Simulation summary

Nb6Cu3Ag (Amm2, orthorhombic) by GGA-PBEsol (remark: doubtful: it relaxed to a cell whose proportions differ from the given one's by over 8%) -> E_f 0.06 eV atom⁻¹